Q: What does r2SCAN with HSE06 band edges give for Be on BAs(001) (remark: this method failed a lab check: a barrier's change between two contacts on one III–V crystal; this method failed a lab check: a barrier's change between two nitrides or other such compounds on Si or Ge)?
A: The n-type Schottky barrier is 1.09 eV and the p-type Schottky barrier is 0.672 eV.

Q: What does r2SCAN+rVV10 with HSE06 band edges give for F-43m InP(110) on I-42d AgGaSe2(101)?
A: The valence band offset ΔE$_v$ (positive if lower in AgGaSe$_2$) is 0.0215 eV and the conduction band offset ΔE$_c$ (positive if lower in AgGaSe$_2$) is 0.0148 eV.

Task: estimate the r2SCAN+rVV10 result for Ba$_2$PCl(0001) grown on rhombohedral molybdenum disulfide (0001).
Answer: ideal work of separation (W$_{sep}$) 0.192 J m⁻², minimum interfacial distance 3.12 Å and dipole-induced potential shift at the interface -0.707 eV

Q: What does r2SCAN+rVV10 with HSE06 band edges give for titanium(0001)/BaMg$_2$P$_2$(10$\bar{1}$1), fit 3 (remark: this method failed a lab check: a barrier's change between two metals on one substrate)?
A: The n-type Schottky barrier is 0.0635 eV and the p-type Schottky barrier is 1.69 eV.

Q: What does HSE06 + spin-orbit coupling give for the interface of In$_x$Ga$_{1-x}$As (x = 0.9375) with aluminum antimonide (substrate: AlAs$_{0.25}$Sb$_{0.75}$(001))?
A: The conduction band offset ΔE$_c$ (positive if lower in In$_{0.9375}$Ga$_{0.0625}$As) is 1.30 eV, the valence band offset ΔE$_v$ (positive if lower in AlSb) is -0.273 eV, the calculated band gap E$_g$ of In$_{0.9375}$Ga$_{0.0625}$As is 0.321 eV and the calculated band gap E$_g$ of AlSb is 1.34 eV.

Q: What does HSE06 + spin-orbit coupling give for InAs0.9375Sb0.0625/AlAs0.5625Sb0.4375 on InAs(001)?
A: The conduction band offset ΔE$_c$ (positive if lower in InAs$_{0.9375}$Sb$_{0.0625}$) is 1.00 eV, the valence band offset ΔE$_v$ (positive if lower in AlAs$_{0.5625}$Sb$_{0.4375}$) is 0.0770 eV, the calculated band gap E$_g$ of InAs$_{0.9375}$Sb$_{0.0625}$ is 0.212 eV and the calculated band gap E$_g$ of AlAs$_{0.5625}$Sb$_{0.4375}$ is 1.29 eV.

Task: estimate the r2SCAN with HSE06 band edges result for an erbium/zinc selenide (001) stack (remark: this method failed a lab check: a barrier's change between two contacts on one III–V crystal; this method failed a lab check: a barrier's change between two nitrides or other such compounds on Si or Ge; 4f levels left out).
Answer: n-type Schottky barrier 0.134 eV and p-type Schottky barrier 2.16 eV

Q: What does r2SCAN+rVV10 give for calcium zirconate (010) grown on cubic lead titanate (100)?
A: The ideal work of separation (W$_{sep}$) is 3.04 J m⁻², the minimum interfacial distance is 1.92 Å and the dipole-induced potential shift at the interface is -1.81 eV.

Q: What does r2SCAN+rVV10 with HSE06 band edges give for P42/mnm IrO2(110) on C2/m As2Te3(001) (remark: this method failed a lab check: a barrier's change between two metals on one substrate)?
A: The n-type Schottky barrier is -0.0182 eV and the p-type Schottky barrier is 0.683 eV.

Task: estimate the HSE06 + spin-orbit coupling result for In0.4375Ga0.5625As0.9375Sb0.0625/Al0.9375Ga0.0625As0.5Sb0.5 on InP(001).
Answer: conduction band offset ΔE$_c$ (positive if lower in In$_{0.4375}$Ga$_{0.5625}$As$_{0.9375}$Sb$_{0.0625}$) 0.920 eV, valence band offset ΔE$_v$ (positive if lower in Al$_{0.9375}$Ga$_{0.0625}$As$_{0.5}$Sb$_{0.5}$) 0.108 eV, calculated band gap E$_g$ of In$_{0.4375}$Ga$_{0.5625}$As$_{0.9375}$Sb$_{0.0625}$ 0.539 eV and calculated band gap E$_g$ of Al$_{0.9375}$Ga$_{0.0625}$As$_{0.5}$Sb$_{0.5}$ 1.57 eV

Task: estimate the r2SCAN+rVV10 with HSE06 band edges result for the magnesium oxide (100)/Ca$_4$Sb$_2$O(001) heterointerface.
Answer: valence band offset ΔE$_v$ (positive if lower in Ca$_4$Sb$_2$O) -3.11 eV and conduction band offset ΔE$_c$ (positive if lower in Ca$_4$Sb$_2$O) 2.22 eV

Q: What does r2SCAN+rVV10 with HSE06 band edges give for β-MoTe$_2$(001)/cesium hexachloroplumbate(IV) (111) (remark: this method failed a lab check: a barrier's change between two metals on one substrate)?
A: The n-type Schottky barrier is 0.150 eV and the p-type Schottky barrier is 2.27 eV.